Compound, Case, Theory, Remark, ⁶⁷Zn quadrupole coupling C_Q (eQV_zz/h) [MHz]
am-InGaZnO4, "Zn atom (bonded to 3 O; to 4 O without the defect; 2.57 Å from the defect) at interstitial H (charge -1; as a hydroxyl; nearest metals Zn at 2.1 Å, Ga at 2.4 Å, In at 2.5 Å, Zn at 2.6 Å and Zn at 2.7 Å)", LAK on r2SCAN geometries, "such values missed their lab check; a learned potential made the glass; metals trap two of the electrons, and in HSE06 such forms are almost never as stable as charge +1; includes a lasting rearrangement of the glass; the sign means little, as η is near 1", -14.9